Computed values

According to r2SCAN, the (015) facet of Mg₆GaGe₂ in Immm has a work function of 3.77 eV.

At the r2SCAN level, the (110) facet of Nb₆RhAu in Pm3̄ shows a work function of 3.97 eV.

At the r2SCAN+rVV10 level, the (0001) facet of GaGe₆Te₈ in R3̄ shows a work function of 5.13 eV.

According to r2SCAN, the (011̄3) facet of CaTi₂N₃ in P3̄m1 has a work function of 2.43 eV.

At the r2SCAN level, the (111) facet of Ba in Im3̄m shows a work function of 2.30 eV. Experimentally, Ba (Im-3m) has a work function of 2.5 eV (approximate value, photoelectric).

According to r2SCAN, the (130) facet of Zr₃SnN in Cmcm has a work function of 3.83 eV.

At the r2SCAN level, the (415̄0) facet of Ce₃Rh₄ in R3̄ shows a work function of 3.28 eV.

At the r2SCAN level, the (001) facet of NaAu₄Cd₂ in I4/mmm shows a work function of 4.11 eV.

According to r2SCAN+rVV10, the (011) surface of BiSc3Te2 in Cmcm has a work function of 3.40 eV.

At the r2SCAN level, the (001) facet of LiSr₂Ga₇ in C222 shows a work function of 3.44 eV.

According to r2SCAN, the (120) facet of Zr₅Ge₄ in Pnma has a work function of 3.74 eV.

According to PBEsol, the (105) facet of La₄GeSe₃ in I4/mmm has a work function of 2.74 eV.